First-principles data

Within LC-ωPBE-D3(BJ)/SMD//B3LYP-D4, the aqueous cleavage of the Hf-O bond of HfF3-OHf(OH)3 (a cluster model of HfO2) by H3PO4 (3 further explicit waters, etchant at 1 mol/L, a path on which the metal first binds the new group) (remark: this method missed its lab check; includes the metal's uptake of water; the metal may hold too few waters; forms with a further bridge, which can be much lower, were left out) is found to have a Gibbs free energy of the reactant complex relative to the separated reactants at 25 °C of -108.4 kJ/mol, a free-energy difference at 25 °C (first intermediate, with the bond intact and a non-water entering group attached to the metal, minus separated reactants) of -152.9 kJ/mol, a G$_{rel}$ of the 2nd TS (H transfer, 25 °C, reference: reactants at infinite separation) of -138.4 kJ/mol, a Gibbs free energy of the second intermediate (bond intact, new non-water ligand on the metal) relative to the separated reactants at 25 °C of -165.4 kJ/mol, a TS3 free energy vs. free reactants (Hf-O bond rupture, 25 °C) of -113.5 kJ/mol and a Gibbs free energy of the product complex relative to the separated reactants at 25 °C of -125.5 kJ/mol.
gaseous GeMe2(OMe)2 (name: dimethoxydimethylgermane) was studied in G0W0@ωB97X-D3(BJ)//ωB97X-D3(BJ), where its ionisation energy of occupied level 1, counted from the highest, degenerate levels grouped equals 10.2 eV, its ionisation energy of occupied level 2, counted from the highest, degenerate levels grouped equals 10.6 eV, its ionisation energy of occupied level 3, counted from the highest, degenerate levels grouped equals 11.5 eV, its ionisation energy of occupied level 4, counted from the highest, degenerate levels grouped equals 11.7 eV, its ionisation energy of occupied level 5, counted from the highest, degenerate levels grouped equals 13.3 eV and its ionisation energy of occupied level 6, counted from the highest, degenerate levels grouped equals 14.3 eV.